SnHf3S8 (space group P2) by hybrid DFT (HSE06) => excess enthalpy over a mechanical mixture of Pbcn SnS2 and Pbcn HfS2 5.917 meV per atom